a-SiO$_2$ with a surface OH coverage of 4.1 per nm², reaction O-H* + Hf(NEtMe)4 → O-Hf(NEtMe)3* + HNEtMe (Hf(NEtMe)4 = tetrakis(ethylmethylamido)hafnium) at a full inhibitor layer of (dimethylamino)trimethylsilane (bound by SiMe3(NMe2) + H* → SiC3H9* + C2H7N; 2.8 per nm²), A = 1.45 nm², P = 10 Pa by transition-state theory on ωB97M-V//r2SCAN+rVV10 (remark: not checked against measurements; an unconfirmed saddle; one patch of a glass that a learned potential made; the separated products may be too high; the slab has a lower form; with estimated vibrations) => common logarithm of the net per-site reaction rate in s⁻¹ at 150 °C, competition from other reactions ignored -17.8, common logarithm of the net per-site reaction rate in s⁻¹ at 250 °C, competition from other reactions ignored -16.0, common logarithm of the net per-site reaction rate in s⁻¹ at 350 °C, competition from other reactions ignored -14.6
clean (110) surface of tungsten, reaction HfCp(NMe2)3 → Hf(C5H5)(NMe2)2* + NMe2* (HfCp(NMe2)3 = (cyclopentadienyl)tris(dimethylamido)hafnium) at a full inhibitor layer of hexanethiol (bound by HexSH → C6H13S* + ½ H2; 6.1 per nm²), less one molecule per cell,, A = 1.48 nm², P = 10 Pa by transition-state theory on r2SCAN+rVV10 (remark: not checked against measurements; from a constrained structure, not a true saddle; the final products' energy is unknown; the inhibitors move aside, over an unknown barrier; the reference layer relaxed to a lower form; with estimated vibrations) => common logarithm of the net per-site reaction rate in s⁻¹ at 150 °C, competition from other reactions ignored -102.5, common logarithm of the net per-site reaction rate in s⁻¹ at 250 °C, competition from other reactions ignored -84.3, common logarithm of the net per-site reaction rate in s⁻¹ at 350 °C, competition from other reactions ignored -71.9
clean (0001) surface of ruthenium, reaction RuCp2 → C10H9Ru* + H* (by C-H scission; RuCp2 = bis(cyclopentadienyl)ruthenium) at a full inhibitor layer of aniline (bound by aniline → C6H6N* + ½ H2; 1.9 per nm²), A = 1.57 nm², P = 10 Pa by transition-state theory on optB88-vdW//r2SCAN+rVV10 (remark: not checked against measurements; assumes that the H is carried off; with estimated vibrations) => common logarithm of the net per-site reaction rate in s⁻¹ at 150 °C, competition from other reactions ignored 4.2, common logarithm of the net per-site reaction rate in s⁻¹ at 250 °C, competition from other reactions ignored 3.8, common logarithm of the net per-site reaction rate in s⁻¹ at 350 °C, competition from other reactions ignored 3.3
a-Si$_3$N$_4$ with an areal density of 4.3 per nm² for NH$_2$ and 4.3 per nm² for NH, reaction NH2* + Hacac → acac* + NH3 (Hacac = acetylacetone (enol)), A = 1.16 nm², P = 10 Pa by transition-state theory on r2SCAN+rVV10 (remark: this method missed its lab check on sticking probabilities; a higher saddle may lie on the way; an upper limit; its edge-sharing tetrahedra may be unusually reactive; one patch of a glass that a learned potential made; the slab has a lower form) => common logarithm of the net per-site reaction rate in s⁻¹ at 150 °C, competition from other reactions ignored -4.0, common logarithm of the net per-site reaction rate in s⁻¹ at 250 °C, competition from other reactions ignored -3.6, common logarithm of the net per-site reaction rate in s⁻¹ at 350 °C, competition from other reactions ignored -3.3, common logarithm of the net per-site reaction rate in s⁻¹ at 450 °C, competition from other reactions ignored -3.0